Calculated properties

- HfNaKF6 in P312: PBEsol effective mass of electrons 0.62 m_0
- In2GaNaI6 in R-3: HSE06 effective mass of electrons 1.39 m_0
- ordered Mg0.25Cd0.25Zn0.5O in R3m: PBEsol effective mass of electrons 0.14 m_0
- Ga2BaS2Te2 in Cccm: PBEsol+D3(BJ) effective mass of electrons 0.42 m_0
- TaAg3S3Se in R3m: rMS-RPBEl effective mass of electrons 0.50 m_0
- CdScRbF6 in P312: r2SCAN+SOC effective mass of electrons 0.69 m_0
- Al3In4Sb6As in R3m: HSE06 (remark: doubtful: the gap is so narrow that the bands may be inverted) effective mass of electrons 0.09 m_0
- PbTlTeCl in R3m: PBEsol effective mass of electrons 0.16 m_0
- GaIrTiMg in F-43m: LDA effective mass of electrons 0.84 m_0
- MgAlGaSnAs4 in I-4: PBEsol effective mass of electrons 0.06 m_0
- Ca4PAsI2 in P2/m: N12 (remark: doubtful) effective mass of electrons 0.45 m_0
- ScRbK2I6 in R3: r2SCAN (remark: doubtful) effective mass of electrons 3.91 m_0
- CdSrCs2Cl6 in Fm-3m: LDA effective mass of electrons 0.37 m_0
- ordered Rb2S0.5Se0.5 in P4/mmm: PBEsol effective mass of electrons 0.32 m_0
- chalcopyrite ZnSiN2: LDA effective mass of electrons 0.37 m_0
- AlYO3 in Pmc2_1: r2SCAN (remark: doubtful) effective mass of electrons 0.89 m_0
- NaCaBi in F-43m: mBEEF effective mass of electrons 0.14 m_0
- K2GeSeTe in P2_1/m: HISS effective mass of electrons 0.32 m_0
- SrGeF in R-3m: r2SCAN effective mass of electrons 0.09 m_0
- ordered Zn0.5Hg0.5Se0.5S0.25Te0.25 in Pm: r2SCAN+D4 (remark: doubtful: the gap is so narrow that the bands may be inverted) effective mass of electrons 0.05 m_0
- HfCu2Rb2S4 in C222: HISS+SOC effective mass of electrons 0.55 m_0
- Sn2Cd3STe4 in R3m: r2SCAN (remark: doubtful) effective mass of electrons 0.23 m_0
- Na2SiTeO6 in R3: PBEsol effective mass of electrons 0.51 m_0
- Sc2GeS4 in C2/m: mTASK effective mass of electrons 0.62 m_0
- CdHgZn3Te5 in R3m: r2SCAN effective mass of electrons 0.08 m_0
- ZnGePAs in Cc: r2SCAN (remark: doubtful) effective mass of electrons 0.22 m_0
- In2TlCsCl4 in P2/m: r2SCAN (remark: doubtful) effective mass of electrons 0.46 m_0
- ordered CuAlTeSe0.5S0.5 in P1: r2SCAN+D3(BJ)-ATM effective mass of electrons 0.18 m_0
- LiTlO2 in P3m1: PBEsol effective mass of electrons 0.29 m_0
- CsNaSe in P42/mmc: PBEsol effective mass of electrons 0.29 m_0
- ZnHg2Mg3Te6 in P3m1: LDA effective mass of electrons 0.05 m_0
- Ca2Mg2AsS2Cl in Imm2: HSE06 effective mass of electrons 0.25 m_0